First-principles data

We ran ωB97M-V/C-PCM//B3LYP-D4 on P–O scission by HF$_2$⁻(aq) in PO(OH)$_2$-OPO(OH)$_2$ (PSG cluster model) (3 further explicit waters, etchant at 1 mol/L, associative path) (remark: this method missed its lab check; in ωB97M-V/SMD it lies below a neighboring minimum, so is no barrier from that side) and found that its Gibbs free energy of the second transition state (H transfer) relative to the separated reactants at 25 °C is 11.4 kJ/mol. When the H interstitial paired with the O interstitial (H$_\text{i}$–O$_\text{i}$) in silicon-I (charge 0, spin 1/2, about Cs symmetry, nucleus: Si with 1 H at 1.56 Å, 1 O at 1.62 Å and 2 Si at 2.30 Å, 3.02 Å from the atom with the most spin) is calculated with PBEsol on HSE06 geometries (remark: this charge is never the stable one; probably depends on the cell's size; the isotropic part lacks core polarization), the isotropic hyperfine constant a(²⁹Si) is -71.1 MHz and the anisotropic part b of the silicon-29 hyperfine interaction (where A∥ = a + 2b) is -8.66 MHz. When solid MgNb2(C2H6O)2(OEt)12 (C2H6O has SMILES CCO) (molecular crystal, space group P-1, 1 formula unit per primitive cell, an ordered model of a disordered crystal) is calculated with PBE0-D4//rev-vdW-DF2 (remark: the same calculation in rev-vdW-DF2 missed its lab check on differences between like compounds), the ΔE$_{sub}$ (static, no vibrations) is 133.1 kJ/mol, the ΔH$_{sub}$(298 K) estimated as ΔE$_{static}$ − 2RT is 128.2 kJ/mol and the static sublimation energy (D4 dispersion term only) is 190.3 kJ/mol. When Cl at the Ir(111)/β-Si$_3$N$_4$(0001) coincidence interface (most stable interstitial site, one solute atom per 1.60 nm², matched at 25:3 surface cells, rotated by 30°, Si3N4 strained by 3.2% and 3.2%) is calculated with r²SCAN (remark: not checked against measurements; an idealized interface, with no sites tried inside the Si3N4), the energy of the segregated solute minus that of the solute on a substitutional site in bulk Ir is -4.24 eV.